Calculated properties

Crystal; Case; Method; Remark; Result
thermal ALD of MoSi2 on Mo/Si-terminated tetragonal MoSi2(110) from Mo(N(CH3)2)4, then SiHCl3, then H2; doses: 10 Pa for 2 s then 100 Pa for 10 s then 100 Pa for 10 s, with 5 s purges; a mean-field microkinetic model on optB88-vdW//rev-vdW-DF2 (worse than guessing on published processes); "this model missed its lab check; growth from the precursor alone may be false; the model has no sink for the precursor's carbon, so any that stays limits growth; some by-products' volatility is assumed; unlimited, CVD-like growth from an endless supply of gas, with solid C favoured"; "net Mo growth per cycle (200 °C) 0.65 atoms/nm²; net Si growth per cycle (200 °C) 1.3 atoms/nm²"
three-step thermal ALD of Mo₅Si₃ with Mo(C₆H₆)₂, SiH₄ and H₂ pulses, in that order, on Si-terminated Mo₅Si₃(110); doses: 10 Pa for 2 s then 100 Pa for 10 s then 100 Pa for 10 s, with 5 s purges; a mean-field microkinetic model on rev-vdW-DF2 (worse than guessing on published processes); "this model missed its lab check; the model has no sink for the precursor's carbon, so any that stays limits growth; no growth of Mo5Si3; that may be false, as this functional puts deposition too far uphill; the lack of growth may be false, as a ligand can't leave in the model"; "net Mo growth per cycle (100 °C) 0.00 atoms/nm²; net Si growth per cycle (100 °C) 0.00 atoms/nm²; net Mo growth per cycle (300 °C) 0.00 atoms/nm²; net Si growth per cycle (300 °C) 0.00 atoms/nm²"
thermally driven Mo ALD on Mo(111) with a dose of Mo(N(CH₃)₂)4 followed by a dose of H₂; doses: 10 Pa for 2 s then 100 Pa for 10 s, with 5 s purges; a mean-field microkinetic model on r2SCAN+rVV10//rev-vdW-DF2 (worse than guessing on published processes); "this model missed its lab check; the model has no sink for the precursor's carbon, so any that stays limits growth; saturation is unsure, as dense layers rebuild the surface; self-limited growth, with solid Mo2C favoured"; net Mo growth per cycle (400 °C) 0.18 atoms/nm²